DFT results

* hydroxylated hexagonal La2O3(0001) with a surface OH concentration of 10.0 × 10¹⁴ cm⁻², Hf atom (in C6H18HfN3; bonded to 3 N, and to 3 O of the surface) of the adsorbed product of the step O-H* + Hf(NMe2)4 → O-Hf(NMe2)3* + HNMe2, coverage = 0.83/nm2: r2SCAN ΔSCF on r2SCAN+rVV10 geometries (remark: not checked against measurements; one of several forms of this termination; the surface is metastable, as it has a lower form; the product may have lower forms; less sure for a transition metal in a compound) initial-state part of the Hf 4f7/2 shift (relative to Hf bonded to 4 N in gaseous Hf(NMe2)4) -0.67 eV
* bare α-Al2O3(0001), Hf atom (in HfI3; bonded to 3 I, and to 3 O of the surface) of reacted HfI4 (split into HfI3 (on Al and O) and I (on Al)), coverage 0.73 per nm²: r2SCAN ΔSCF on r2SCAN+rVV10 geometries (remark: not checked against measurements; other products may be lower; less sure for a transition metal in a compound) initial-state part of the Hf 4f7/2 shift (relative to Hf bonded to 4 I in gaseous HfI4) 0.06 eV
* Si(100)-(2×1) with every dimer capped by one OH and one H, the OH groups aligned on one side of the row, Hf atom (bonded to 4 Cl, and to 2 O of the surface) of intact adsorbed HfCl4, coverage = 0.85/nm2: r2SCAN ΔSCF on r2SCAN+rVV10 geometries (remark: not checked against measurements; less sure for a transition metal in a compound) initial-state part of the Hf 4f7/2 shift (relative to Hf bonded to 4 Cl in gaseous HfCl4) -1.13 eV